DFT results

When the (11-20) surface plane of rhombohedral cadmium(II) sulfide (R3m) (10.3-Å-thick slab) is calculated with r2SCAN, the surface energy is 0.4 J/m2.
We ran EAM (force field) on the (010) surface of TaCo6Al5 (Cmmm) (6.1 Å film) and found that its surface energy is 1.2 J/m2.